DFT results

Task: estimate the BEEF-vdW result for neutral Au<sub>Mg</sub> in Mg-Mn-Au compound Mg<sub>2</sub>MnAu<sub>9</sub> in #123 (24-atom supercell).
Answer: electronic density of states near the Fermi level (within about 0.4 eV) 0.345 states/eV per atom, spin polarization around the Fermi energy -18.95 %, total spin magnetic moment of the cell 8.838 μ_B and maximum spin magnetic moment on a single atom 4.099 μ_B

Q: What does AM05 give for a neutral Hf vacancy (next to 6 C) in Hf4BC3 in Pm-3m (32-atom cell)?
A: The electronic density of states near the Fermi level (within about 0.4 eV) is 0.355 states/eV per atom.

Q: What does optB88-vdW give for neutral Si<sub>i</sub> in Ti<sub>5</sub>GeSi<sub>2</sub> in #40 (32-atom supercell)?
A: The electronic density of states near the Fermi level (within about 0.4 eV) is 0.705 states/eV per atom.

Task: estimate the rev-vdW-DF2 result for Hf3SSe3Te2 in Cm.
Answer: electronic density of states near the Fermi level (within about 0.4 eV) 0.178 states/eV per atom

Q: What does DFT-PBEsol give for the zirconium titanium platinum silicide ZrTi<sub>2</sub>PtSi<sub>4</sub> in #6?
A: The electronic density of states near the Fermi level (within about 0.4 eV) is 0.584 states/eV per atom.

Q: What does optB86b-vdW give for Ta<sub>Cd</sub> in B1 CdO (1/16 substitution)?
A: The electronic density of states near the Fermi level (within about 0.4 eV) is 0.094 states/eV per atom.

Task: estimate the optB86b-vdW result for neutral V<sub>Ir</sub> (12-fold site) in Cr-Ir compound CrIr<sub>2</sub> in #189 (27-atom supercell).
Answer: electronic density of states near the Fermi level (within about 0.4 eV) 1.032 states/eV per atom

Task: estimate the DFT-HSE06 result for Ta<sub>Pd</sub> in face-centered cubic Pd (6.25% Ta doping).
Answer: electronic density of states near the Fermi level (within about 0.4 eV) 0.883 states/eV per atom

Q: What does r2SCAN+rVV10 give for neutral V<sub>Sb</sub> (4-fold site) in calcium nickel antimonide CaNiSb<sub>2</sub> in #129 (32-atom supercell)?
A: The electronic density of states near the Fermi level (within about 0.4 eV) is 0.563 states/eV per atom.

Task: estimate the rVV10 result for the platinum selenide Pt<sub>3</sub>Se<sub>4</sub> in #166.
Answer: electronic density of states near the Fermi level (within about 0.4 eV) 0.374 states/eV per atom

Q: What does DFT-PBEsol give for S<sub>B</sub> in NpB<sub>2</sub>C in #166 (1/12 substitution)?
A: The electronic density of states near the Fermi level (within about 0.4 eV) is 1.317 states/eV per atom, the spin polarization around the Fermi energy is 67.59 %, the total spin magnetic moment of the cell is 19.05 μ_B and the maximum spin magnetic moment on a single atom is 2.897 μ_B.

Task: estimate the AM05 result for Se<sub>Po</sub> (next to 2 La and 4 Y) in Y<sub>3</sub>LaPo<sub>4</sub> in #221 (1/16 substitution).
Answer: electronic density of states near the Fermi level (within about 0.4 eV) 0.678 states/eV per atom

Task: estimate the DFT-HSE06 result for a neutral Se vacancy (site 1 of 2) in In4SbSe3 in I4/mmm (32-atom cell).
Answer: electronic density of states near the Fermi level (within about 0.4 eV) 0.260 states/eV per atom

Task: estimate the DFT-PBEsol result for Gd<sub>La</sub> in Sr-La-Ir compound SrLaIr in #156 (1/9 substitution).
Answer: electronic density of states near the Fermi level (within about 0.4 eV) 0.517 states/eV per atom, spin polarization around the Fermi energy -1.06 %, total spin magnetic moment of the cell 7.148 μ_B and maximum spin magnetic moment on a single atom 6.922 μ_B

Q: What does mBEEF give for YbGd2In3 in P-3m1 (remark: 4f moments left out)?
A: The electronic density of states near the Fermi level (within about 0.4 eV) is 0.596 states/eV per atom, the spin polarization around the Fermi energy is 5.50 % and the maximum spin magnetic moment on a single atom is 7.012 μ_B.

Q: What does DFT (LDA) give for the barium indium telluride Ba<sub>2</sub>InTe<sub>4</sub> in #11?
A: The electronic density of states near the Fermi level (within about 0.4 eV) is 0.094 states/eV per atom.

Task: estimate the r2SCAN+SOC result for the Ti-Ag-Cu-Al compound TiAgCuAl<sub>9</sub> in #99.
Answer: electronic density of states near the Fermi level (within about 0.4 eV) 0.406 states/eV per atom

Task: estimate the DFT-r2SCAN result for As<sub>Ni</sub> in Ti-Ni compound Ti<sub>2</sub>Ni in #227 (1/8 substitution).
Answer: electronic density of states near the Fermi level (within about 0.4 eV) 1.182 states/eV per atom

Q: What does optB86b-vdW+U give for ordered EuMg<sub>0.5</sub>Zn<sub>0.5</sub>Al<sub>3</sub> in #21?
A: The electronic density of states near the Fermi level (within about 0.4 eV) is 0.283 states/eV per atom, the spin polarization around the Fermi energy is 2.00 % and the maximum spin magnetic moment on a single atom is 6.727 μ_B.

Task: estimate the DFT-HSE06 result for neutral V<sub>Se</sub> (next to 5 Ca and 1 Sc) in calcium scandium selenide CaScSe<sub>2</sub> in #129 (32-atom supercell).
Answer: electronic density of states near the Fermi level (within about 0.4 eV) 0.317 states/eV per atom

Q: What does DFT-r2SCAN give for Cd<sub>Ca</sub> in Ca-Cu compound CaCu<sub>3</sub> in #166 (1/8 substitution)?
A: The electronic density of states near the Fermi level (within about 0.4 eV) is 0.375 states/eV per atom.

Task: estimate the mBEEF result for Ta substituting for Sr (site 1 of 2) in Sr3Fe2CoO9 in P-3m1 (1 in 9).
Answer: electronic density of states near the Fermi level (within about 0.4 eV) 0.207 states/eV per atom, spin polarization around the Fermi energy 1.95 %, total spin magnetic moment of the cell 24 μ_B and maximum spin magnetic moment on a single atom 3.255 μ_B

Q: What does r2SCAN+D3(BJ) give for MoNbSSe<sub>3</sub> in #25?
A: The electronic density of states near the Fermi level (within about 0.4 eV) is 0.453 states/eV per atom.

Q: What does r2SCAN+D3(BJ) give for ordered TaSe<sub>0.75</sub>S<sub>1.25</sub> in #8?
A: The electronic density of states near the Fermi level (within about 0.4 eV) is 0.439 states/eV per atom, the Voigt–Reuss–Hill shear modulus is 25.07 GPa, the Hill Young's modulus E<sub>H</sub> is 63.41 GPa, the ΔH<sub>mix</sub> relative to TaSe<sub>2</sub> (R-3m) and TaS<sub>2</sub> (R-3m) is 0.277 meV atom⁻¹ and the polycrystalline Poisson's ratio ν (Hill average) is 0.265.